| Formula | Symmetry | Method | Result |
|---|---|---|---|
| rhombohedral Nb2V3Ga | #166 | r2SCAN meta-GGA | intensity reflection coefficient at 450 nm 55 %; intensity reflection coefficient at 550 nm 60 %; intensity reflection coefficient at 633 nm 63 %; intensity reflection coefficient at 650 nm 62 % |
| cubic IrAsSe | #198 | r2SCAN meta-GGA | average Bader volume of Ir 18.0 Å^3; average Bader volume of As 16.4 Å^3; average Bader volume of Se 18.8 Å^3 |
| monoclinic MgSn5 | #12 | r2SCAN meta-GGA | N(EF) 0.51 per eV per atom |
| monoclinic ordered VBr0.5Cl1.5 | #12 | r2SCAN+U+rVV10 shifted to the HSE06 gap | lowest photon energy with direct absorption coefficient α_dir ≥ 1 μm⁻¹ 4.32 eV; calculated absorption onset energy minus bandgap 0.17 eV; lowest photon energy with direct absorption coefficient α_dir ≥ 10 μm⁻¹ 5.46 eV; 589 nm absorption coefficient due to k-conserving transitions 0.00 per μm; ideal solar conversion efficiency of a 0.5 micron thick PV cell without phonon-assisted absorption 0.0 % |
| tetragonal Y2Ir4GaGe3 | #115 | r2SCAN meta-GGA | hyperbolic bandwidth 0.00 eV; average imaginary part of the interband relative permittivity (800–2500 nm) 30 |
| Ba4SbAsBr2 | P2/m | r2SCAN+rVV10 | average volume per atom 39.9 Å^3/atom |
| tetragonal YAuO | #129 | r2SCAN meta-GGA | N(EF) 0.048 per eV per atom |
| monoclinic C2H6N2O2 | #14 | r2SCAN+rVV10 | electron mass 12° off the [101] direction 2.1 m_0; electron mass 8° off the [10−1] direction 2.2 m_0; electron effective mass along [010] 4.1 m_0 |